crystal; method; remark; ΔH‡ (298 K, singlet path, vs. separated reactants) [kJ mol⁻¹]
homogeneous gas-phase silylation step InCl3 + SiH4 → In(SiH3)Cl2 + HCl; r2SCAN-D4//ωB97X-D3(BJ); not checked against measurements; 111.1
gas-phase ligand exchange SiH3N(CH3)2 + Al(C2H5)3 → SiH3CH2CH3 + Al(N(CH3)2)(C2H5)2; ωB97M-V//ωB97X-D3(BJ); not checked against measurements; -0.8